DFT results

According to DFT (r2SCAN), the 121Sb Mössbauer resonance in cubic KO3Sb has a Sb Mössbauer isomer shift with respect to InSb of 8.08 mm/s, a nuclear quadrupole coupling constant of antimony of -2.44 mm/s, a principal EFG component Vzz at the Sb site of 5.57 ×10²¹ V/m² and a η of the EFG at Sb of 0.74.
According to hybrid DFT (HSE06), Na2O3Zn2 (space group P43212, #96) has a computed minimum direct energy gap of 2.94 eV and a computed band-gap energy (incl. SOC) of 2.94 eV.
At the hybrid DFT (HSE06) level, CeLi2NdSe4 (space group P2/m, #10) (remark: 4f levels left out) shows a computed minimum direct energy gap of 2.23 eV.
According to DFT (r2SCAN), Au8CaSn2 (space group Immm, #71) has an unscreened Drude plasma frequency ħω_p of 5.41 eV, an unscreened plasma energy (minimum over polarisation directions) of 4.68 eV, a lowest volume plasmon energy Ep of 10.65 eV, a localized surface plasmon resonance quality factor −ε1/ε2 at 633 nm of 0.83, a solar absorptance αs (opaque) of 27 % and a T_lum (film thickness 10 nm) of 25 %.